Computed values

| Compound | Space group | Case | experiment | Theory | Remark | Result |
|---|---|---|---|---|---|---|
| NaTh4Ni4 | Pmmn | (001) surface | - | r2SCAN+rVV10 | - | workfunction 2.87 eV |
| (111) silicon face of cubic SiC strained by −3% and functionalized with one-third of a monolayer each of fluorine, hydrogen and NH2 groups | - | - | - | LDA | counted from the hydrogen-terminated face | surface stress change -0.165 N/m |
| AlN: AlN with 1 C and 2 O added, and 2 N removed, in charge state −2, structure 2c7d47 | - | - | - | PBEsol | - | E − E_start -0.55 eV |
| monoclinic lithium metavanadate | - | - | density = 3.0005 g/cm³ (monoclinic) | r2SCAN meta-GGA | - | ρ 3.03 g/cm3; decomposition energy (negative if stable) -4 meV atom⁻¹; cohesive energy E_c 5.48 eV/atom |